First-principles data

## cubic ordered In0.25Al0.75As [P-43m], Nb-for-Al substitution (NbAl), atomically ordered alloy
DD-RSH-CAM results
lowest stable charge: -1 e

## tetragonal ordered Mg0.5Zn0.5Se [P-4m2], interstitial Mo atom (Mo_i), atomically ordered alloy
HSE results
remark: a lower state may be missing; a charge may not be stable; this method missed its lab check
lowest stable charge: -1 e